- orthorhombic NS3Sm3 [Pnma, orthorhombic], H at an interstitial site: a hydrogen-like model (on r2SCAN's band mass) (remark: a hydrogen-like estimate; 4f levels left out) HSE06 energy separation between the deepest defect level and the nearest band edge 0.02 eV, Hi donor depth below the CBM, calculated with the HSE06 hybrid functional 0.02 eV
- orthorhombic AgInS5Zn3 [C222_1, orthorhombic]: r2SCAN+rVV10 net magnetic moment μ 0.00 μ_B/atom
- monoclinic CuNbTe2 [P2_1/m, monoclinic]: r2SCAN+rVV10 modulus of rigidity 43 GPa, E-modulus 109 GPa
- hexagonal Ag2NdZn3 [P6/mmm, hexagonal]: r2SCAN K0 90 GPa